Simulation summary

In-Ga-Zn oxide (amorphous, 3:2:1 metal atomic ratio), O atom (bonded to 4 In; 2.51 Å from the defect) at interstitial H (charge -1; as H on metal; nearest metals In at 1.9 Å, In at 2.2 Å, In at 2.7 Å, In at 2.8 Å and Ga at 2.9 Å)
functional: r²SCAN
remark: not checked against measurements; a learned potential made the glass; usually not the lowest form at this charge; without the cell's charged background, about 0.2 eV higher per unit of positive charge; with the core hole its sign may differ
initial-state O 1s binding-energy shift (relative to its element's mean in the defect-free film): 0.58 eV
initial-state O 1s binding-energy shift (relative to the same atom without the defect): 0.11 eV

amorphous oxide of In and Zn in the atomic ratio 2:1, O atom (bonded to 3 In and 1 Zn; 3.03 Å from the defect) at interstitial H (charge +1; as a hydroxyl; nearest metals Zn at 2.4 Å, Zn at 2.6 Å, In at 2.7 Å, In at 2.9 Å and In at 2.9 Å)
functional: r²SCAN
remark: not checked against measurements; a learned potential made the glass; without the cell's charged background, about 0.2 eV higher per unit of positive charge; with the core hole its sign may differ
initial-state O 1s binding-energy shift (relative to its element's mean in the defect-free film): 0.04 eV
initial-state O 1s binding-energy shift (relative to the same atom without the defect): 0.17 eV

amorphous oxide of In and Ga in the atomic ratio 2:1, O atom (of a hydroxyl; neighbours Ga at 1.92 Å (which has 4 O), Ga at 2.17 Å (5 O), In at 2.37 Å (6 O); H at 0.994 Å; 0.99 Å from the defect) at interstitial H (charge +1; as a hydroxyl; nearest metals Ga at 2.2 Å, Ga at 2.5 Å, In at 2.7 Å, In at 2.8 Å and Ga at 2.8 Å)
functional: r²SCAN
remark: not checked against measurements; a learned potential made the glass; without the cell's charged background, about 0.2 eV higher per unit of positive charge; with the core hole its sign may differ
initial-state O 1s binding-energy shift (relative to its element's mean in the defect-free film): 0.97 eV
initial-state O 1s binding-energy shift (relative to the same atom without the defect): 1.48 eV

amorphous In-Ga-Zn oxide (In:Ga:Zn = 2:1:3), O atom (bonded to 2 In and 2 Zn; 3.08 Å from the defect) at an O vacancy holding one H (charge -1; as H on metal; the missing O was bonded to 2 In and 1 Ga; nearest metals In at 1.9 Å, Ga at 1.9 Å, In at 2.4 Å, Zn at 2.6 Å and Zn at 3.3 Å)
functional: r²SCAN
remark: not checked against measurements; a learned potential made the glass; it may ionize in a larger cell; metals trap two of the electrons, and in HSE06 such forms are almost never as stable as charge +1; without the cell's charged background, about 0.2 eV higher per unit of positive charge; with the core hole its sign may differ
initial-state O 1s binding-energy shift (relative to its element's mean in the defect-free film): -0.16 eV
initial-state O 1s binding-energy shift (relative to the same atom without the defect): -0.01 eV

amorphous InGaZnO4 cooled from the melt at 3 K/ps, O atom (bonded to 2 In, 1 Ga and 1 Zn; 3.57 Å from the defect) at interstitial H (charge +1; as a hydroxyl; nearest metals Ga at 2.4 Å, Zn at 2.5 Å, In at 2.6 Å, In at 3.1 Å and Zn at 3.1 Å)
functional: r²SCAN
remark: not checked against measurements; a learned potential made the glass; without the cell's charged background, about 0.2 eV higher per unit of positive charge; with the core hole its sign may differ
initial-state O 1s binding-energy shift (relative to its element's mean in the defect-free film): 0.28 eV
initial-state O 1s binding-energy shift (relative to the same atom without the defect): 0.12 eV

In-Ga-Zn oxide (amorphous, 2:1:2 metal atomic ratio), O atom (bonded to 1 In, 1 Ga and 1 Zn; 2.50 Å from the defect) at an O vacancy with one H 3.5 Å away (charge -1; as H on metal; the missing O was bonded to 1 In, 1 Ga and 1 Zn; the metals nearest to the vacant site are Zn at 1.7 Å, In at 1.9 Å, In at 2.4 Å, Zn at 3.3 Å and In at 3.4 Å)
functional: r²SCAN
remark: not checked against measurements; a learned potential made the glass; it may ionize in a larger cell; metals trap two of the electrons, and in HSE06 such forms are almost never as stable as charge +1; without the cell's charged background, about 0.2 eV higher per unit of positive charge; with the core hole its sign may differ
initial-state O 1s binding-energy shift (relative to its element's mean in the defect-free film): -0.26 eV
initial-state O 1s binding-energy shift (relative to the same atom without the defect): -0.05 eV

In-Ga-Zn oxide (amorphous, 1:2:1 metal atomic ratio), O atom (bonded to 2 Ga and 1 Zn; 3.34 Å from the defect) at an O vacancy (charge 0; the missing O was bonded to 1 In, 1 Ga and 1 Zn; nearest metals Ga at 1.6 Å, Zn at 1.8 Å, In at 2.5 Å, Zn at 3.2 Å and Ga at 3.3 Å)
functional: r²SCAN
remark: not checked against measurements; a learned potential made the glass; with the core hole its sign may differ
initial-state O 1s binding-energy shift (relative to its element's mean in the defect-free film): -0.39 eV
initial-state O 1s binding-energy shift (relative to the same atom without the defect): 0.09 eV

In-Ga-Zn oxide (amorphous, 10:1:1 metal atomic ratio), O atom (bonded to 4 In; 2.81 Å from the defect) at an O vacancy (charge +2; the missing O was bonded to 2 In and 1 Ga; nearest metals Ga at 2.1 Å, In at 2.4 Å, In at 2.4 Å, Zn at 2.9 Å and In at 3.5 Å)
functional: r²SCAN
remark: not checked against measurements; a learned potential made the glass; without the cell's charged background, about 0.2 eV higher per unit of positive charge; with the core hole its sign may differ
initial-state O 1s binding-energy shift (relative to its element's mean in the defect-free film): -0.22 eV
initial-state O 1s binding-energy shift (relative to the same atom without the defect): 0.13 eV

amorphous oxide of In and Ga in the atomic ratio 3:1, O atom (bonded to 3 In and 1 Ga; 3.69 Å from the defect) at interstitial H (charge +1; as a hydroxyl; nearest metals Ga at 2.4 Å, In at 2.6 Å, In at 2.7 Å, In at 3.4 Å and In at 3.6 Å)
functional: r²SCAN
remark: not checked against measurements; a learned potential made the glass; without the cell's charged background, about 0.2 eV higher per unit of positive charge; with the core hole its sign may differ
initial-state O 1s binding-energy shift (relative to its element's mean in the defect-free film): 0.03 eV
initial-state O 1s binding-energy shift (relative to the same atom without the defect): 0.03 eV

amorphous oxide of In and Ga in the atomic ratio 1:1, O atom (bonded to 1 In and 2 Ga; 3.38 Å from the defect) at interstitial H (charge +1; as a hydroxyl; nearest metals In at 2.5 Å, In at 2.6 Å, In at 2.7 Å, Ga at 2.8 Å and Ga at 2.8 Å)
functional: r²SCAN
remark: not checked against measurements; a learned potential made the glass; includes a lasting rearrangement of the glass; without the cell's charged background, about 0.2 eV higher per unit of positive charge; with the core hole its sign may differ
initial-state O 1s binding-energy shift (relative to its element's mean in the defect-free film): 0.30 eV
initial-state O 1s binding-energy shift (relative to the same atom without the defect): -0.07 eV

amorphous oxide of Ga and Zn in the atomic ratio 5:1, O atom (bonded to 3 Ga; 3.12 Å from the defect) at an O vacancy with one H 3.9 Å away (charge +1; as H on metal; the missing O was bonded to 3 Ga; the metals nearest to the vacant site are Ga at 1.8 Å, Ga at 2.1 Å, Ga at 2.4 Å, Ga at 2.9 Å and Ga at 3.2 Å)
functional: r²SCAN
remark: not checked against measurements; a learned potential made the glass; without the cell's charged background, about 0.2 eV higher per unit of positive charge; with the core hole its sign may differ
initial-state O 1s binding-energy shift (relative to its element's mean in the defect-free film): 0.32 eV
initial-state O 1s binding-energy shift (relative to the same atom without the defect): 0.25 eV

In-Ga-Zn oxide (amorphous, 2:3:1 metal atomic ratio), O atom (bonded to 4 In; 3.06 Å from the defect) at an O vacancy holding one H (charge +1; as H on metal; the missing O was bonded to 1 In, 2 Ga and 1 Zn; nearest metals Ga at 1.8 Å, Zn at 2.2 Å, In at 2.4 Å, Ga at 3.1 Å and Zn at 3.5 Å)
functional: r²SCAN
remark: not checked against measurements; a learned potential made the glass; includes a lasting rearrangement of the glass; without the cell's charged background, about 0.2 eV higher per unit of positive charge; with the core hole its sign may differ
initial-state O 1s binding-energy shift (relative to its element's mean in the defect-free film): 0.20 eV
initial-state O 1s binding-energy shift (relative to the same atom without the defect): 0.05 eV

amorphous In-Ga oxide (In:Ga = 1:2), O atom (bonded to 3 In and 1 Ga; 3.49 Å from the defect) at interstitial H (charge +1; as a hydroxyl; nearest metals Ga at 2.4 Å, In at 2.6 Å, In at 2.7 Å, In at 2.9 Å and Ga at 3.1 Å)
functional: r²SCAN
remark: not checked against measurements; a learned potential made the glass; without the cell's charged background, about 0.2 eV higher per unit of positive charge; with the core hole its sign may differ
initial-state O 1s binding-energy shift (relative to its element's mean in the defect-free film): 0.34 eV
initial-state O 1s binding-energy shift (relative to the same atom without the defect): 0.29 eV

amorphous oxide of Ga and Zn in the atomic ratio 1:2, O atom (bonded to 1 Ga and 3 Zn; 2.83 Å from the defect) at an O vacancy holding two H (charge +2; as one H on metal and a hydroxyl; the missing O was bonded to 1 Ga and 3 Zn; nearest metals Ga at 1.7 Å, Zn at 2.1 Å, Zn at 2.3 Å, Zn at 2.9 Å and Ga at 3.4 Å)
functional: r²SCAN
remark: not checked against measurements; a learned potential made the glass; without the cell's charged background, about 0.2 eV higher per unit of positive charge; with the core hole its sign may differ
initial-state O 1s binding-energy shift (relative to its element's mean in the defect-free film): 1.05 eV
initial-state O 1s binding-energy shift (relative to the same atom without the defect): 0.47 eV

amorphous In-Ga oxide (In:Ga = 1:5), O atom (bonded to 1 In and 2 Ga; 2.87 Å from the defect) at interstitial H (charge +1; as a hydroxyl; nearest metals Ga at 2.5 Å, In at 2.6 Å, Ga at 2.6 Å, In at 2.6 Å and Ga at 2.7 Å)
functional: r²SCAN
remark: not checked against measurements; a learned potential made the glass; without the cell's charged background, about 0.2 eV higher per unit of positive charge; with the core hole its sign may differ
initial-state O 1s binding-energy shift (relative to its element's mean in the defect-free film): 0.36 eV
initial-state O 1s binding-energy shift (relative to the same atom without the defect): 0.20 eV

amorphous oxide of In and Zn in the atomic ratio 1:1, O atom (bonded to 2 In and 2 Zn; 3.81 Å from the defect) at an O vacancy holding one H (charge +1; as H on metal; the missing O was bonded to 3 In; nearest metals In at 1.9 Å, In at 2.3 Å, In at 2.6 Å, Zn at 3.3 Å and Zn at 3.3 Å)
functional: r²SCAN
remark: not checked against measurements; a learned potential made the glass; includes a lasting rearrangement of the glass; without the cell's charged background, about 0.2 eV higher per unit of positive charge; with the core hole its sign may differ
initial-state O 1s binding-energy shift (relative to its element's mean in the defect-free film): 0.16 eV
initial-state O 1s binding-energy shift (relative to the same atom without the defect): -0.03 eV